Calculated properties

monoclinic YScIn2Al2N6 in Pm, monoclinic by SevenNet-0+D3(BJ) (machine-learned potential) => energy of mixing from ScInAlN3 and YInAlN3 in the P3m1 structure 8.995 meV/atom
trigonal YSc3In4Al4N12 in P3m1, trigonal by PBE0+D3(BJ) (remark: doubtful: it includes the strain energy of another functional's geometry) => energy of mixing from ScInAlN3 and YInAlN3 in the P3m1 structure 9.635 meV/atom